{"compound": "Sc8AsPS4", "space_group": "Amm2", "method": "vdW-DF2", "remark": "doubtful: it includes the strain energy of another functional's geometry", "energy of mixing from Sc4AsS2 and Sc4PS2 in the Cmcm structure [meV/atom]": -2.430}